Simulation summary

Formula	Space group	Case	Functional	Remark	Result
tetragonal TaK$_{2}$RbSe$_{4}$	I$\bar{4}$2m, tetragonal	-	AM05	-	mean electron mass 1.02 electron masses
orthorhombic GaAl$_{3}$Mo$_{4}$Zr$_{4}$	Amm2, orthorhombic	(001) in-plane biaxial strain of +2.4%	GGA-PBEsol	doubtful	energy relative to the unstrained cell 18.68 meV/atom
LaPdZnGa2	I-4m2	-	GGA-PBEsol	-	energy of formation -0.7 eV per atom
monoclinic Sn$_{4}$AuCuPd$_{4}$	C2/m, monoclinic	-	OFR2	doubtful: it includes the strain energy of another functional's geometry	energy of formation -0.3 eV per atom
tetragonal MoBaO$_{4}$	-	under uniaxial strain of +1.6% in the [100] direction	r²SCAN	-	energy relative to the unstrained cell 0.686 meV/atom; uniaxial stress, positive in tension 0.833 GPa
tetragonal AlPN$_{2}$	P$\bar{4}$m2, tetragonal	-	LDA	doubtful: it includes the strain energy of another functional's geometry	energy of formation -0.3 eV per atom
rhombohedral ZnCd$_{6}$Se$_{3}$Te$_{4}$	R3m, rhombohedral	-	SevenNet-l3i5+D3(BJ) (machine-learned potential)	without LO-TO splitting	top optical phonon 203 cm⁻¹
tetragonal ZnAgMg$_{2}$Ba	I4mm, tetragonal	-	PET-OMat-S (machine-learned potential)	-	volume 27 Å³ per atom